Q: What does PET-OMAD-S (machine-learned potential) give for Ba2 Ga1 O6 Sb1 (Fm-3m, #225)?
A: The mean atomic volume is 13.1 Å³/atom.

Task: estimate the LDA result for In1 S3 Sb1 (C2/m, #12).
Answer: formation enthalpy -0.57 eV atom⁻¹

Q: What does RPA@r2SCAN give for LiVO3 (Cm)?
A: The formation enthalpy is -2.34 eV atom⁻¹.

Task: estimate the PET-OMat-S (machine-learned potential) result for Bi1 Cu1 In1 (P6_3mc, #186) (cell parameters taken from AuInBi) (remark: without LO-TO splitting).
Answer: highest Γ-point phonon frequency 121 cm⁻¹